DFT results

crystal, symmetry, system, theory, result
Cs2PbCl2Br2, I4/mmm, "(001) surface, 8.9 Å film", DFT (r2SCAN), theoretical smallest direct gap 2.899 eV
K2NiCl4, "I4/mmm, No. 139", -, DFT-PBEsol, theoretical band gap 0.00 eV